First-principles data

Crystal & Space group & System & Functional & Remark & Result \\
\hline
4H-SiC & P63mc & interstitial Pt, 4H polytype, charge +1, spin 1/2, about C1 symmetry, nucleus: C with 4 Si at 1.80 to 1.90 Å, 2.84 Å from the atom with the most spin & PBEsol on HSE06 geometries & - & isotropic ¹³C hyperfine coupling constant 18.4 MHz; axial component b of the carbon-13 hyperfine tensor (A∥ = a + 2b) 5.16 MHz; atomic spin population (Voronoi partitioning) 0.048 electrons \\
a-GaZnO (Ga:Zn = 2:1) & - & O atom (neighbours Ga at 1.81 Å (which has 4 O), Ga at 1.90 Å (3 O), Zn at 1.90 Å (4 O); 2.82 Å from the defect) at an O vacancy holding one H (charge -1; as H on metal; the missing O was bonded to 2 Ga and 1 Zn; nearest metals Ga at 1.6 Å, Zn at 1.8 Å, Ga at 3.1 Å, Zn at 3.4 Å and Ga at 3.5 Å) & LAK on r2SCAN geometries & such values missed their lab check; a learned potential made the glass; metals trap two of the electrons & ¹⁷O C_Q 5.03 MHz; quadrupole asymmetry parameter η 0.07 \\
H/Si(111) at a coverage of one H on every top-layer Si atom & - & etch step (*Si)2SiI2 + HI(g) → (*Si)SiI3 + *SiH (HI breaking the Si-Si back bond; once the site has reacted with 1 HI), 1.15 nm² supercell & RPBE//r2SCAN+rVV10 & not checked against measurements; other bonds change too & E(product) − E(separated reactants) 1.56 eV \\
CHOH on the COD-covered Ru(0001) surface (1.3 COD nm⁻²) & - & 1.59 nm² cell, cod: 1,5-cyclooctadiene & rev-vdW-DF2 & an adsorbed state may be short-lived & net adsorbate charge (Bader partitioning of the electron density) -0.47 e; ΔΦ$_{ads}$ -0.12 eV; upper end of the adsorbate's harmonic vibrational spectrum 3466 cm^-1 \\
MoSi2 & I4/mmm & Cr on Si's site & r²SCAN & not checked against measurements; may not be converged with the cell's size & defect formation energy of dissolved Cr, chemical potentials fixed by bulk Cr and bulk Si 2.27 eV \\
HBr-adsorbed rutile GeO$_{2}$(110) (surface density 8.4 HBr nm⁻², no preadsorbed species) & - & surface unit cell of 1.07 nm² & r2SCAN+rVV10 & a rebuilt layer, which a real surface needn't reach; sensitive to the slab's thickness & initial-state mean Bader charge of the surface oxygen atoms that go on to bond 1 added H -1.26 e; mean net atomic charge (Bader) after modification, surface O with 1 added H neighbours -1.26 e; starting mean length of the surviving O–Ge back bonds at surface O to which 1 added H will be bonded 1.883 Å; average length of the unbroken O–Ge back bonds after surface modification, for surface O atoms with 1 added H attached 1.942 Å \\
bare Cu(110) substrate & - & ordered monolayer of the phosphonic acid C4H11O3P (R-PO(OH)2 → RPO3H* + ½ H2, R = butyl), 4.46 molecules per square nanometre, with 2 in the computational cell & optB88-vdW on rev-vdW-DF2 geometries & not checked against measurements; noisy by about 0.05 eV & bare-substrate work function 4.74 eV \\
Ir-substituted C54-TiSi$_{2}$(131) (one Ti site, 0.6 Å below the Si/Ti-terminated surface) & - & lattice constants ordered a < b < c & RPBE on rescaled rev-vdW-DF2 geometries & the same calculation in rev-vdW-DF2 missed its lab check on pure metals & energy to replace one titanium atom with iridium using the elemental solids as reservoirs -0.31 eV; energy of segregation from the corresponding site 4.6 Å deep to this site (negative if favorable) -0.71 eV \\
reaction MoH2Cp2* + O* → MoH2(Cp)* + cyclo[CH(O)CHCHCHCH]* on Mo(111) & - & - & harmonic transition-state theory on optB88-vdW//rev-vdW-DF2 & the same calculation in rev-vdW-DF2 missed its lab check on barriers; the barrier may be far too high, as the path may not begin at the reactant's lowest pose; DFT didn't follow the whole path & common logarithm of the rate constant of the back reaction in s⁻¹ per site, at 300 °C and unit coverages 2.9 \\
Ga DB (N_3 back-bonds) with added H near the Al$_{2}$SiO$_{5}$/GaN(0001) interface & - & distance from interface 1 0.8 Å, within GaN, (0001) Ga-face in contact with Al$_{2}$SiO$_{5}$ & r²SCAN & one site in one model; a lower structure may be missing; not checked against measurements & binding energy (positive if bound) relative to interstitial H 5.1 Å into the GaN, Fermi level at mid-gap of GaN 0.89 eV; H trapping energy relative to the H interstitial 5.1 Å into GaN (positive = bound), E$_{F}$ = E$_{C}$ of GaN 2.74 eV \\
gas-phase reaction Hf(NH$_{2}$)I$_{3}$ + NH$_{3}$ → Hf(NH$_{2}$)$_{2}$I$_{2}$ + HI & - & - & transition-state theory with Eckart tunneling on CCSD(T)//ωB97X-D3(BJ) & the same calculation in ωB97M-V missed its lab check on rates; its basis overbinds saddles with such heavy atoms, so the barrier is probably too low & decadic logarithm of the reaction rate constant in cm³ per molecule per second at 100 °C in the high-pressure limit -23.8; decadic logarithm of the reaction rate constant in cm³ per molecule per second at 200 °C in the high-pressure limit -21.7; decadic logarithm of the reaction rate constant in cm³ per molecule per second at 300 °C in the high-pressure limit -20.4; decadic logarithm of the reaction rate constant in cm³ per molecule per second at 400 °C in the high-pressure limit -19.4 \\
intermediate of the proton-transfer (protolysis) reaction PtHF$_{5}$ + H$_{2}$ → PtH$_{2}$F$_{4}$ + HF in the gas phase & - & triplet, whose only reacting bonds are the old Pt-F and the new H-F & r2SCAN-D4//ωB97X-D3(BJ) & not checked against measurements; a species has a lower, rearranged form; strong spin-orbit coupling is left out & enthalpy relative to the separated reactants at 298 K -71.3 kJ mol⁻¹ \\